Within PBEsol, the (110) Ir2 Zn1 Zr1 surface (Fm-3m) (6.6 Å thin film) (remark: doubtful) is found to have a mean density of states in a window of roughly ±0.2 eV centred on EF of 0.628 states/eV per atom.